| Formula | Space group | System | Method | Remark | Result |
|---|---|---|---|---|---|
| Co3Fe | C2/m | - | SevenNet-0 (machine-learned potential) | - | ΔEf -0.03 eV atom⁻¹ |
| TaMoS4 | P-6m2 | - | rev-vdW-DF2 | - | volume per atom 18.6 Å³ per atom |
| Al2Ni | I4/mmm, tetragonal | - | r2SCAN | - | density of states within about 0.2 eV of the Fermi energy 0.265 states/eV per atom; average band velocity magnitude at EF 7.750 10⁵ m/s |
| AlGaIn2O6 | R3, rhombohedral | -1% strain applied along the [0001] axis | HSE06@PBE | - | calculated energy gap 3.84 eV |
| SnPbCs2Br2Cl4 | I4/mmm, tetragonal | - | PBEsol | - | volume per atom 35.9 Å³ per atom |
| Cu5Co3 | P-6m2 | at 12 GPa | PBE | - | volumetric strain -7.231 % |
| C54 TiSi2 | Fddd | - | LDA | - | density of states within about 0.2 eV of the Fermi energy 0.360 states/eV per atom |
| MnPtTe2 | Pmma | +2% uniaxial strain along [100] | r2SCAN | doubtful: it relaxed to a cell whose proportions differ from the given one's by over 8% | net magnetization 1.08 Bohr magnetons per atom |